Compound; Space group; Method; N_V (300 K) [cm⁻³]; Energy offset ΔE to the next same-spin valence band [eV]; E_VBM − E_VBM(opposite spin) [eV]
monoclinic MnNa3Cl6; P21/c, No. 14; r2SCAN+U; 5.3e+20; 0.00; 0.51